Computed values

- CrF → Cr + F (gas phase): ωB97M-V//ωB97X-D3(BJ) (remark: not checked against measurements) dissociation energy at 0 K 4.97 eV
- Ir(SiH3)(CO)3(g) dissociating to Ir(SiH3)(CO)2(g) and CO(g): ωB97M-V//ωB97X-D3(BJ) (remark: not checked against measurements) dissociation energy at 0 K 1.73 eV
- SiH2(NiPr2)(g) dissociating to SiH2(g) and NiPr2(g): ωB97M-V//ωB97X-D3(BJ) (remark: not checked against measurements) dissociation energy at 0 K 2.80 eV
- reaction NbOCl(g) → NbO(g) + Cl(g): B2GP-PLYP-D3(BJ)//ωB97X-D3(BJ) (remark: not checked against measurements) dissociation energy at 0 K 4.51 eV
- gas-phase dissociation GeCl2(NEt2) → GeCl(NEt2) + Cl: PBE0-D3(BJ)//ωB97X-D3(BJ) (remark: not checked against measurements) dissociation energy at 0 K 2.11 eV
- gas-phase dissociation Ga(NMe2)2 → Ga(NMe2) + NMe2: B2GP-PLYP-D3(BJ)//ωB97X-D3(BJ) (remark: not checked against measurements) dissociation energy at 0 K 1.08 eV
- reaction SiH(NH2)2(g) → Si(NH2)2(g) + H(g): PBE0-D3(BJ)//ωB97X-D3(BJ) (remark: not checked against measurements) dissociation energy at 0 K 1.77 eV
- reaction SnFBr3(g) → SnFBr2(g) + Br(g): ωB97M-V//ωB97X-D3(BJ) (remark: not checked against measurements) dissociation energy at 0 K 2.91 eV
- reaction ZrCl3(OCH2CF3)(g) → ZrCl2(OCH2CF3)(g) + Cl(g): ωB97M-V//ωB97X-D3(BJ) (remark: not checked against measurements) dissociation energy at 0 K 4.94 eV
- InF → In + F (gas phase): B2GP-PLYP-D3(BJ)//ωB97X-D3(BJ) (remark: not checked against measurements) dissociation energy at 0 K 5.35 eV
- gas-phase dissociation Ru(iPrCp) → Ru + iPrCp: PBE0-D3(BJ)//ωB97X-D3(BJ) (remark: not checked against measurements; an atom's spin-orbit lowering may be too small) dissociation energy at 0 K 3.06 eV
- BF2(OH)(g) dissociating to BF2(g) and OH(g): B2GP-PLYP-D3(BJ)//ωB97X-D3(BJ) (remark: not checked against measurements) dissociation energy at 0 K 6.37 eV
- reaction GeF2Cl(g) → GeFCl(g) + F(g): B2GP-PLYP-D3(BJ)//ωB97X-D3(BJ) (remark: not checked against measurements) dissociation energy at 0 K 3.03 eV
- W(CO)(N2)(g) dissociating to W(N2)(g) and CO(g): PBE0-D3(BJ)//ωB97X-D3(BJ) (remark: not checked against measurements; includes a large, rough spin-orbit shift; a ground state's spin is unsure) dissociation energy at 0 K 1.82 eV
- gas-phase dissociation i-C4H10 → iPr + CH3, parent molecule: isobutane: B2GP-PLYP-D3(BJ)//ωB97X-D3(BJ) (remark: not checked against measurements) dissociation energy at 0 K 3.58 eV
- gas-phase dissociation Si(nPr)(OMe)3 → Si(nPr)(OMe)2 + OCH3: r2SCAN-D4//ωB97X-D3(BJ) (remark: not checked against measurements) dissociation energy at 0 K 4.88 eV
- reaction SiFClI2(g) → SiFI2(g) + Cl(g): PBE0-D3(BJ)//ωB97X-D3(BJ) (remark: not checked against measurements) dissociation energy at 0 K 4.42 eV
- gas-phase dissociation Te(SiMe3)Cl → TeCl + SiMe3: CCSD(T)//ωB97X-D3(BJ) (remark: not checked against measurements) dissociation energy at 0 K 2.84 eV
- the gas-phase dissociation InMe2(CH2Ph) → InMe(CH2Ph) + CH3: ωB97M-V//ωB97X-D3(BJ) (remark: not checked against measurements) dissociation energy at 0 K 2.69 eV
- RuCl2(OH)(g) dissociating to RuCl2(g) and OH(g): CCSD(T)//ωB97X-D3(BJ) (remark: not checked against measurements; a ground state's spin is unsure) dissociation energy at 0 K 2.45 eV
- gas-phase dissociation WOCl4(SMe2) → WOCl3(SMe2) + Cl: PBE0-D3(BJ)//ωB97X-D3(BJ) (remark: not checked against measurements) dissociation energy at 0 K 2.39 eV
- gas-phase dissociation SiH(vinyl) → Si(vinyl) + H: r2SCAN-D4//ωB97X-D3(BJ) (remark: not checked against measurements) dissociation energy at 0 K 3.01 eV
- Mo(PF3)5(g) dissociating to Mo(PF3)4(g) and PF3(g): B2GP-PLYP-D3(BJ)//ωB97X-D3(BJ) (remark: not checked against measurements) dissociation energy at 0 K 1.83 eV
- reaction GeH2(OH2)(g) → GeH(OH2)(g) + H(g): ωB97M-V//ωB97X-D3(BJ) (remark: not checked against measurements) dissociation energy at 0 K 2.98 eV
- the gas-phase dissociation PtBr(CO)2 → Pt(CO)2 + Br: ωB97M-V//ωB97X-D3(BJ) (remark: not checked against measurements) dissociation energy at 0 K 1.61 eV
- reaction CoCl2(OH2)(g) → CoCl(OH2)(g) + Cl(g): B2GP-PLYP-D3(BJ)//ωB97X-D3(BJ) (remark: not checked against measurements; spin-contaminated) dissociation energy at 0 K 3.72 eV
- reaction ScHCl2(g) → ScHCl(g) + Cl(g): ωB97M-V//ωB97X-D3(BJ) (remark: not checked against measurements) dissociation energy at 0 K 5.17 eV
- gas-phase dissociation PH2(SiMe3) → PH2 + SiMe3: B2GP-PLYP-D3(BJ)//ωB97X-D3(BJ) (remark: not checked against measurements) dissociation energy at 0 K 3.17 eV
- CaBr → Ca + Br (gas phase): PBE0-D3(BJ)//ωB97X-D3(BJ) (remark: not checked against measurements) dissociation energy at 0 K 3.70 eV
- reaction ZrF(OH)(g) → Zr(OH)(g) + F(g): B2GP-PLYP-D3(BJ)//ωB97X-D3(BJ) (remark: not checked against measurements; a ground state's spin is unsure; spin-contaminated) dissociation energy at 0 K 6.68 eV
- reaction C3F6(g) → CF3CFCF(g) + F(g), parent molecule: hexafluoropropene: ωB97M-V//ωB97X-D3(BJ) (remark: not checked against measurements) dissociation energy at 0 K 5.49 eV
- gas-phase dissociation InCl2(SMe) → InCl2 + SMe: PBE0-D3(BJ)//ωB97X-D3(BJ) (remark: not checked against measurements) dissociation energy at 0 K 2.71 eV